Crystal	Space group	Case	Method	Remark	Result
3C-silicon carbide	F-43m	La-for-Si substitution (LaSi), charge state q = 0, spin S = 1/2, defect density 1×10²⁰ cm⁻³	PBEsol (partly with r2SCAN force constants) + T-matrix and Boltzmann transport	the same calculation in r2SCAN missed its lab check; leaves out scattering by the defect's spin or reorientation; may not be converged in the phonon mesh; from a small supercell, whose images affect the defect strongly; sensitive to a small gap between the defect's levels	lattice thermal conductivity at room temperature with defect scattering from the mass difference only 183 W/mK; lattice thermal conductivity at room temperature with defect scattering from force-constant changes only 158 W/mK
sapphire (alumina)	-	P-for-O substitution (PO), -1 charge state, 1 × 10²⁰ defects per cm³, excluding phonon scattering by free carriers	r2SCAN + T-matrix and Boltzmann transport	this method missed its lab check on dopants that give free carriers; the defect's scattering is probably a little low	phonon thermal conductivity normal to the c-axis at room temperature 28.8 W/mK; phonon thermal conductivity parallel to the c-axis at room temperature 29.7 W/mK
AlN (aluminum nitride)	-	Cl-for-N substitution (ClN), charge state 0, optimized geometry with off-center Cl, directional average	PBEsol (partly with r2SCAN force constants) + T-matrix and Boltzmann transport	the same calculation in r2SCAN missed its lab check; the change in the bonds probably reaches beyond the atoms calculated; rough, as it's largely extrapolated to long waves	κL at room temperature with 1 × 10²¹ defects/cm³ 23.3 W/mK
InP (indium phosphide)	-	Fe-for-In substitution (FeIn), uncharged, 5 unpaired e⁻	HSE06 (partly with r2SCAN force constants) + T-matrix and Boltzmann transport	the same calculation in r2SCAN missed its lab check; leaves out scattering by the defect's spin or reorientation	κL at room temperature with 1 × 10¹⁷ defects/cm³ 71.6 W/mK; 300 K lattice thermal conductivity at a defect density of 1E18 cm-3 70.9 W/mK; κL at room temperature with 1 × 10¹⁹ defects/cm³ 64.9 W/mK; lattice contribution to the thermal conductivity at room temperature with 1 × 10²⁰ defects per cm³ 40.7 W/mK; κL at room temperature with 1 × 10²¹ defects/cm³ 16.7 W/mK
AlAs (aluminum arsenide)	-	Co-for-Al substitution (CoAl), q = -1, 2S = 3, no scattering by free electrons or holes	HSE06 (partly with r2SCAN force constants) + T-matrix and Boltzmann transport	the same calculation in r2SCAN missed its lab check on dopants that give free carriers; the defect's scattering is probably a little low; leaves out scattering by the defect's spin or reorientation	κL at room temperature with 1 × 10¹⁷ defects/cm³ 100 W/mK; 300 K lattice thermal conductivity at a defect density of 1E18 cm-3 99.0 W/mK; κL at room temperature with 1 × 10¹⁹ defects/cm³ 91.0 W/mK; lattice contribution to the thermal conductivity at room temperature with 1 × 10²⁰ defects per cm³ 57.8 W/mK; κL at room temperature with 1 × 10²¹ defects/cm³ 23.0 W/mK
diamond (carbon)	-	N at an interstitial site (N_{i}), neutral charge state with 1 unpaired electron	r2SCAN + T-matrix and Boltzmann transport	this method missed its lab check; leaves out scattering by the defect's spin or reorientation	κL at room temperature with 1 × 10¹⁷ defects/cm³ 2330 W/mK; 300 K lattice thermal conductivity at a defect density of 1E18 cm-3 2240 W/mK; κL at room temperature with 1 × 10¹⁹ defects/cm³ 1730 W/mK; lattice contribution to the thermal conductivity at room temperature with 1 × 10²⁰ defects per cm³ 848 W/mK; κL at room temperature with 1 × 10²¹ defects/cm³ 354 W/mK
zinc-blende GeSi	F-43m	interstitial Fe, ordered model, neutral, 2 unpaired electrons	r2SCAN + T-matrix and Boltzmann transport	this method missed its lab check; leaves out scattering by the defect's spin or reorientation; the real, disordered material conducts heat much less well	κL at room temperature with 1 × 10¹⁷ defects/cm³ 128 W/mK; 300 K lattice thermal conductivity at a defect density of 1E18 cm-3 126 W/mK; κL at room temperature with 1 × 10¹⁹ defects/cm³ 116 W/mK; lattice contribution to the thermal conductivity at room temperature with 1 × 10²⁰ defects per cm³ 73.1 W/mK; κL at room temperature with 1 × 10²¹ defects/cm³ 28.2 W/mK
m-hafnium oxide	-	H at an interstitial site (H_{i}), defects of charge +1 at 1 x 10^20 /cm^3, no scattering by free electrons or holes, axis convention c > b > a	r2SCAN + T-matrix and Boltzmann transport	this method missed its lab check on dopants that give free carriers; the defect's scattering is probably a little low; the host's anharmonic force constants fit less well than usual	κL along a at room temperature 12.6 W/mK; phonon thermal conductivity in the b direction at room temperature 14.0 W/mK; phonon thermal conductivity normal to the (001) plane at room temperature 10.7 W/mK
monoclinic gallium oxide	-	N-for-O substitution (NO), threefold-coordinated O site with two tetrahedral Ga neighbors, +1 charge state, N displaced off-site, free-carrier scattering neglected, defect concentration 1×10²⁰ cm⁻³, directionally averaged	HSE06 (partly with r2SCAN force constants) + T-matrix and Boltzmann transport	the same calculation in r2SCAN missed its lab check on dopants that give free carriers	lattice thermal conductivity at room temperature with defect scattering from the mass difference only 16.2 W/mK
cubic BAs	-	Zn on B's site, charge -1, no free-carrier scattering, 1e20 defects/cm³	r2SCAN + T-matrix and Boltzmann transport	this method missed its lab check on dopants that give free carriers	lattice thermal conductivity at room temperature with defect scattering from the mass difference only 264 W/mK; lattice thermal conductivity at room temperature with defect scattering from force-constant changes only 211 W/mK
β-silicon nitride	P6_3/m	Au-for-Si substitution (AuSi), -3 charge state, Au relaxed off-center, excluding scattering by free carriers, orientationally averaged	r2SCAN + T-matrix and Boltzmann transport	this method missed its lab check on dopants that give free carriers; the defect's scattering is probably a little low; rough, as it's largely extrapolated to long waves; this method makes the pure crystal's conductivity far too high	κL at room temperature with 1 × 10²¹ defects/cm³ 10.9 W/mK
ZnInGaO4	R3m	B on Ga's site, ordered model, neutral, averaged over directions	HSE06 (partly with r2SCAN force constants) + T-matrix and Boltzmann transport	the same calculation in r2SCAN missed its lab check; the real, disordered material conducts heat much less well	κL at room temperature with 1 × 10¹⁷ defects/cm³ 25.4 W/mK; 300 K lattice thermal conductivity at a defect density of 1E18 cm-3 25.3 W/mK; κL at room temperature with 1 × 10¹⁹ defects/cm³ 24.8 W/mK; lattice contribution to the thermal conductivity at room temperature with 1 × 10²⁰ defects per cm³ 21.1 W/mK; κL at room temperature with 1 × 10²¹ defects/cm³ 12.5 W/mK
MgO (magnesium oxide)	-	Au-for-Mg substitution (AuMg), q = -1, without phonon-carrier scattering	PBEsol (partly with r2SCAN force constants) + T-matrix and Boltzmann transport	the same calculation in r2SCAN missed its lab check on dopants that give free carriers; the defect's scattering is probably a little low; may not be converged in the phonon mesh	κL at room temperature with 1 × 10¹⁷ defects/cm³ 54.2 W/mK; 300 K lattice thermal conductivity at a defect density of 1E18 cm-3 53.9 W/mK; κL at room temperature with 1 × 10¹⁹ defects/cm³ 51.0 W/mK; lattice contribution to the thermal conductivity at room temperature with 1 × 10²⁰ defects per cm³ 36.6 W/mK; κL at room temperature with 1 × 10²¹ defects/cm³ 13.0 W/mK
Si (silicon)	-	substitutional Cl impurity (ClSi), q = +1, without phonon-carrier scattering	r2SCAN + T-matrix and Boltzmann transport	this method missed its lab check on dopants that give free carriers; rough, as it's largely extrapolated to long waves; rough, as its electronic state depends on the k-points; rough, as an atom is too loosely held to be harmonic; its structure depends on the supercell's size	κL at room temperature with 1 × 10²¹ defects/cm³ 19.1 W/mK
GaAs (gallium arsenide)	-	I-for-As substitution (IAs), q = +2, without phonon-carrier scattering	HSE06 (partly with r2SCAN force constants) + T-matrix and Boltzmann transport	the same calculation in r2SCAN missed its lab check on dopants that give free carriers; the defect's scattering is probably a little low	κL at room temperature with 1 × 10¹⁷ defects/cm³ 46.1 W/mK; 300 K lattice thermal conductivity at a defect density of 1E18 cm-3 45.5 W/mK; κL at room temperature with 1 × 10¹⁹ defects/cm³ 40.5 W/mK; lattice contribution to the thermal conductivity at room temperature with 1 × 10²⁰ defects per cm³ 24.4 W/mK; κL at room temperature with 1 × 10²¹ defects/cm³ 9.71 W/mK
cubic boron nitride	-	O-for-N substitution (ON), q = +1, without phonon-carrier scattering	HSE06 (partly with r2SCAN force constants) + T-matrix and Boltzmann transport	the same calculation in r2SCAN missed its lab check on dopants that give free carriers; the defect's scattering is probably a little low	κL at room temperature with 1 × 10¹⁷ defects/cm³ 905 W/mK; 300 K lattice thermal conductivity at a defect density of 1E18 cm-3 902 W/mK; κL at room temperature with 1 × 10¹⁹ defects/cm³ 878 W/mK; lattice contribution to the thermal conductivity at room temperature with 1 × 10²⁰ defects per cm³ 729 W/mK; κL at room temperature with 1 × 10²¹ defects/cm³ 431 W/mK
bixbyite In2O3	Ia-3	interstitial As, charge +3, no free-carrier scattering, 1e20 defects/cm³	PBEsol (partly with r2SCAN force constants) + T-matrix and Boltzmann transport	the same calculation in r2SCAN missed its lab check on dopants that give free carriers; the defect's scattering is probably a little low; rough, as an atom is too loosely held to be harmonic	phonon thermal conductivity at room temperature including only the defect's force-constant perturbation and not its mass 5.14 W/mK